formula, symmetry, case, method, remark, result, lab value
Cu3TaTe4, P-43m, -, DFT-r2SCAN, -, atomic volume 26.5 Å³ per atom, -
IrPS, No. 198, -, DFT-r2SCAN, -, B_0 204 GPa, -
demicheleite-(Br) (BiSBr), Pnma, (001) surface, r²SCAN+rVV10, -, γ_surf 0.33 J m-2, -
face-centered cubic Pb, -, (110)-oriented surface, DFT-PBE, -, γ_surf 0.33 J m-2, Pb (Fm-3m): mean surface energy 0.56 J/m² (generally measured just below melting point)
"Si: silicon with 1 B and 1 P added, and 4 Si removed, structure ca59c1", -, -, PBEsol, -, total energy change from the initial state -0.65 eV, -
TaON, No. 29, -, DFT-r2SCAN, -, B_0 284 GPa, -
Sr3Ca2Ti2O7(O2)2, No. 12, -, DFT-r2SCAN, -, E_f -2.93 eV per atom, -
"CuInSe2:Zn (N_Zn = 10^15 cm⁻³, T_growth = 350 °C, anion share = 1, Cu share = 0.86)", -, -, HSE (33% exact exchange) defect energies with mass action, -, log10 of the hole concentration in cm⁻³ 17.78; log₁₀ of the charge carried by compensating defects in e per cm³ 13.12; supersaturation of the dopant -0.739 eV, -
"silicon with gallium and phosphorus concentrations of 10^19.75 and 10^16 cm⁻³ respectively, grown at 1200 °C under a hydrogen partial pressure of 10^−4 bar and post-annealed at 600 °C", -, -, "HSE (25% exact exchange in Si, 33% in Ge) defect energies with mass action", -, log10 of the hole concentration in cm⁻³ 19.75; base-10 logarithm of the equilibrium solubility in cm⁻³ 20.06; supersaturation of the dopant -0.175 eV, -
LaErAl4, No. 216, -, DFT-r2SCAN, 4f levels left out, theoretical E_gap 0.00 eV, -
hcp Sc, No. 194, -, DFT-PBE, -, density 3.03 g/cm³; energy relative to the most stable decomposition products 0 meV atom⁻¹; cohesive energy per atom 4.12 eV per atom; DOS at E_F 2.09 per eV per atom, "density 2.99 g/cm³ (hex), cohesive energy 3.9 eV per atom (0 K)"
CaBeO2, I-42d, -, DFT-r2SCAN, -, magnetic moment 0.00 Bohr magnetons per atom, -
TiNb5B6S6, No. 157, compare: mixture, DFT-PBEsol, -, PBEsol band gap 0.00 eV, -
rock-salt NaCl, Fm-3m, -, a fit to the RPA's screening (on r²SCAN's bands), -, range-separation parameter 1.25 Å⁻¹, -
YNiAl, No. 189, point defect H_{i}, DFT-r2SCAN, -, H binding energy (one added atom) 0.69 eV; effective volume of one added hydrogen atom 3.2 Å^3; H-induced change in net cell magnetic moment (one atom added) 0.00 Bohr magnetons, -
Ti2Cd2N, P-3m1, -, DFT-r2SCAN, -, density 7.18 g/cm³; energy relative to the most stable decomposition products -23 meV atom⁻¹; cohesive energy per atom 4.17 eV per atom; DOS at E_F 0.44 per eV per atom, -
ScNi2Ge2Si, No. 139, (001)-oriented surface, RPBE, -, "E_a(H2(g) dissociative adsorption, RPBE) 0.67 eV; dissociative chemisorption energy of H2 with fragments on neighbouring sites at the RPBE level -0.12 eV; RPBE energy of the H2 dissociation transition state relative to the gas-phase molecule and clean surface 0.67 eV", -
"InP (dopant: Zn, doping density: 10^16.72/cm³, growth: 800 °C at anion share 0.55)", -, -, r²SCAN, -, log10 of the hole concentration in cm⁻³ 16.71; E_A − E_V 0.0331 eV; base-10 logarithm of the equilibrium solubility in cm⁻³ 19.46; supersaturation of the dopant -0.908 eV, -
LiNbOCl4, No. 5, (001)-oriented surface, band alignment in G0W0 (on r²SCAN's bands), -, E_vac − E_VBM at the G0W0 level 10.12 eV; one-shot GW electron affinity at the most stable facet 5.40 eV, -
Ca2BiBr, No. 166, -, DFT-HSE06, -, theoretical E_gap 1.08 eV, -
LiLuO2, No. 141, -, DD-r²SCANH with spin-orbit coupling, -, minimum direct energy gap less the fundamental gap with the dielectric-dependent hybrid DD-r²SCANH 0.00 eV, -
TlBaOBr, No. 11, -, rev-vdW-DF2, -, atomic volume 26.4 Å³ per atom, -
SrTbAl4, No. 166, -, BEEF-vdW, -, density 4.52 g/cm³; DOS at E_F 0.45 per eV per atom, -
PdAgSn2, No. 164, -, DFT-r2SCAN, -, density 8.69 g/cm³; energy relative to the most stable decomposition products 46 meV atom⁻¹; cohesive energy per atom 3.56 eV per atom; DOS at E_F 0.34 per eV per atom, -